r2SCAN gives orthorhombic O7 Ta1 Y3 in C2221 a density of 6.35 g/cm³, an energy above competing phases of -12 meV/atom and a cohesive energy of 7.37 eV/atom.